Computed values

B₂NP [No. 187] | GFN1-xTB (tight binding) (remark: doubtful: it relaxed to a cell whose proportions differ from the given one's by over 8%) | atomic volume: 13.0 Å³/atom
In₂GeHfO₇ [No. 8] | MACE-MPA-0 (machine-learned potential) | atomic volume: 14.6 Å³/atom
PbZrO₂Se [No. 123], at 5 GPa | MACE-MPA-0 (machine-learned potential) | atomic volume: 18.7 Å³/atom
PdCo [R-3m] | MACE-MPA-0 (machine-learned potential) (remark: not the ground state) | atomic volume: 13.5 Å³/atom
ordered Si₀.₅Ge₀.₅ [No. 51] | MS2 | atomic volume: 21.4 Å³/atom
Cs₂ZrPCl [No. 187] | r2SCAN | atomic volume: 40.9 Å³/atom
RbMnTe₂ [No. 119] | PBE | atomic volume: 35.3 Å³/atom
ZrTiBr₃Cl₃ [No. 157], biaxial ε_∥ = +1%, (0001) plane | vdW-DF-C09 | atomic volume: 25.7 Å³/atom
ordered GaSe₀.₆₂₅S₀.₃₇₅ [No. 156] | PBE+D3(BJ) | atomic volume: 23.3 Å³/atom
MgSiAs₂O₈ [No. 38] | r2SCAN | atomic volume: 11.2 Å³/atom
ZrTiN2O [Cm], -1.6% uniaxial strain along [100] | PBEsol | atomic volume: 10.8 Å³/atom
Eu3Zn4Si4 [Immm] | PBE+U | atomic volume: 21.1 Å³/atom
Al2CS [R3m], -3.6% biaxial strain in the (0001) plane | MACE-MPA-0 (machine-learned potential) | atomic volume: 14.7 Å³/atom
Mn₂Ni₄TlGa [No. 166] | MACE-MPA-0 (machine-learned potential) | atomic volume: 13.5 Å³/atom
HfZrGe₂O₈ [No. 82] | PBEsol | atomic volume: 10.4 Å³/atom
GeSSe [P21/m] | PBE+D3(BJ) | atomic volume: 20.8 Å³/atom